DFT results

With r2SCAN with the coupling to phonons, we obtain for In3S4 (Cmmm) a Sommerfeld coefficient γ in r2SCAN of 2.85 mJ/(mol K²). With r2SCAN with the coupling to phonons, we obtain for MoVTi3C5 (R3m, No. 160) a Sommerfeld coefficient γ in r2SCAN of 11.90 mJ/(mol K²). With r2SCAN with the coupling to phonons, we obtain for Nb2ZrGe6 (C222, No. 21) a Sommerfeld coefficient γ in r2SCAN of 5.40 mJ/(mol K²). With r2SCAN with the coupling to phonons, we obtain for Hg2Pt5Ti (P4/mmm, No. 123) a Sommerfeld coefficient γ in r2SCAN of 3.95 mJ/(mol K²). Calculations on GaNb6As (Pm-3, No. 200) with r2SCAN with the coupling to phonons yield a Sommerfeld coefficient γ in r2SCAN of 66.13 mJ/(mol K²). Calculations on La4As3 (I4/mmm) with r2SCAN with the coupling to phonons yield a Sommerfeld coefficient γ in r2SCAN of 9.17 mJ/(mol K²). Calculations on ScHfC2 (R-3m) with r2SCAN with the coupling to phonons yield a Sommerfeld coefficient γ in r2SCAN of 6.04 mJ/(mol K²). With r2SCAN with the coupling to phonons, we obtain for MoNb2Ge2 (P4/mbm, No. 127) a Sommerfeld coefficient γ in r2SCAN of 11.82 mJ/(mol K²). With r2SCAN with the coupling to phonons, we obtain for Ag7TlSe (P4/nmm) a Sommerfeld coefficient γ in r2SCAN of 7.80 mJ/(mol K²). Calculations on Zr5KN6 (P-3m1, No. 164) with r2SCAN with the coupling to phonons yield a Sommerfeld coefficient γ in r2SCAN of 11.42 mJ/(mol K²). With r2SCAN with the coupling to phonons, we obtain for Cu4TlTeSe2 (P4/mmm, No. 123) a Sommerfeld coefficient γ in r2SCAN of 4.07 mJ/(mol K²). Calculations on Er2Cu2In (P4/mbm) with r2SCAN with the coupling to phonons yield a Sommerfeld coefficient γ in r2SCAN of 14.68 mJ/(mol K²). With r2SCAN with the coupling to phonons, we obtain for fluorite-type Ga2Pt a Sommerfeld coefficient γ in r2SCAN of 4.24 mJ/(mol K²). With r2SCAN with the coupling to phonons, we obtain for YLa6S8 (Fm-3m, No. 225) a Sommerfeld coefficient γ in r2SCAN of 17.37 mJ/(mol K²). Calculations on InTi2N MAX phase with r2SCAN with the coupling to phonons yield a Sommerfeld coefficient γ in r2SCAN of 7.31 mJ/(mol K²). With r2SCAN with the coupling to phonons, we obtain for In2Nb11HfSb2 (Fmm2, No. 42) a Sommerfeld coefficient γ in r2SCAN of 164.23 mJ/(mol K²). With r2SCAN with the coupling to phonons, we obtain for RuThLaNaAsO2Te (P4/nmm, No. 129) a Sommerfeld coefficient γ in r2SCAN of 7.15 mJ/(mol K²). Calculations on BiSnHg2Ra4 (P4/mmm, No. 123) with r2SCAN with the coupling to phonons yield a Sommerfeld coefficient γ in r2SCAN of 18.07 mJ/(mol K²). With r2SCAN with the coupling to phonons, we obtain for Hf3Be4C5 (R-3m) a Sommerfeld coefficient γ in r2SCAN of 2.71 mJ/(mol K²). Calculations on ε-Cu3Sn (Pmmn) with r2SCAN with the coupling to phonons yield a Sommerfeld coefficient γ in r2SCAN of 3.03 mJ/(mol K²). Calculations on Pt2SrB2C (I4/mmm, No. 139) with r2SCAN with the coupling to phonons yield a Sommerfeld coefficient γ in r2SCAN of 2.26 mJ/(mol K²). Calculations on Nb2V3Ge (P63/mmc) with r2SCAN with the coupling to phonons yield a Sommerfeld coefficient γ in r2SCAN of 24.98 mJ/(mol K²). With r2SCAN with the coupling to phonons, we obtain for NbTiHf3N5 (Cm, No. 8) a Sommerfeld coefficient γ in r2SCAN of 11.18 mJ/(mol K²). Calculations on TmRe2 (P63/mmc) with r2SCAN with the coupling to phonons yield a Sommerfeld coefficient γ in r2SCAN of 8.02 mJ/(mol K²).